DFT results

At the DFT (PBEsol) level, tetragonal perovskite SrRuO3 (I4/mcm, No. 140) shows a lowest zone-center optical phonon frequency (negative if imaginary) of -69.59 cm-1.
According to r2SCAN meta-GGA, Mg2AgAlTe4 (I-42m, No. 121) has a static dielectric constant κ of 8.2.
At the DFT (PBEsol) level, MoAg3 (Pmmm) (remark: without LO-TO splitting) shows an ω_max(Γ) of 207 cm-1.
According to PBEsol0, KGeO6I (P312) (+1.2% uniaxial strain along [1-100]) has a calculated energy gap of 5.63 eV.
At the WC level, BaTa2O6 (P-31m, No. 162) (remark: doubtful) shows an electron effective mass of 2.06 m0.
According to r2SCAN meta-GGA, Rb2K2CdBi2 (R-3m, No. 166) has an electron effective mass of 0.20 m0.
At the HSE06 hybrid DFT level, CdMg4S4Se (I-4m2) shows a calculated Eg^dir of 3.597 eV.
According to r2SCAN meta-GGA, K2SnSe3 (P-1, No. 2) (-1.5% (001) biaxial strain, out-of-plane dimension fixed) has a mean NN distance of 2.776 Å, a shortest Se–X distance (X in the first shell) of 2.471 Å and a longest Se bond length in the first coordination shell of 2.619 Å.
At the r2SCAN meta-GGA level, MgCdSe2 (R3m, No. 160) shows a lowest zone-center optical phonon frequency (negative if imaginary) of 29.97 cm-1.
At the r2SCAN meta-GGA level, SnPbTi2O6 (I4mm, No. 107) (remark: doubtful: two programs disagree under PBEsol) shows a lattice thermal conductivity (κxx + κyy + κzz)/3 at 300 K of 3.448 W m-1 K-1, a κL (⊥ c, 300 K) of 4.041 W m-1 K-1 and a direction-averaged lattice contribution to the thermal conductivity at 300 K with every element isotopically pure of 3.458 W m-1 K-1.
At the r2SCAN meta-GGA level, Ti3MoRh2 (P4/mmm, No. 123) shows a ρph(300 K) in the ab plane of 24.75 micro-ohm cm, a c-axis ρe-ph at 300 K of 44.25 micro-ohm cm, a λe-ph of 0.416 and an electron mean free path λ (300 K) of 5.892 nm.
At the DFT-LDA level, In2Al4N3As3 (P3m1) (remark: doubtful: it includes the strain energy of another functional's geometry) shows an E_form of -0.39 eV/atom.